First-principles data

Ga3PAs2(100) [Pmn21, #31], 4.0 Å thick film by WC => calculated lowest direct band-gap energy E_dir 1.812 eV
In2Ga2As3P [Pm] by PET-OMat-S (machine-learned potential) => ΔH_mix relative to InGaP2 (Pmc21) and InGaAs2 (Pmc21) 0.484 meV per atom